DFT (r2SCAN) predicts that MgPd6Te (space group P4/mmm) has a reflectance (450 nm) of 58 %, a reflectance (550 nm) of 61 %, a reflectance (633 nm) of 60 % and a reflectance (650 nm) of 60 %. DFT (r2SCAN) gives MgZn2Al (space group #63) a reflectance (450 nm) of 80 %, a reflectance (550 nm) of 76 %, a reflectance (633 nm) of 71 % and a reflectance (650 nm) of 72 %. DFT (r2SCAN) predicts that W7Cr (space group #166) has a reflectance (450 nm) of 54 %, a reflectance (550 nm) of 57 %, a reflectance (633 nm) of 57 % and a reflectance (650 nm) of 57 %. r2SCAN+rVV10 predicts that Pd2RhTe6 (space group P-31m) has a reflectance (450 nm) of 67 %, a reflectance (550 nm) of 64 %, a reflectance (633 nm) of 65 % and a reflectance (650 nm) of 65 %.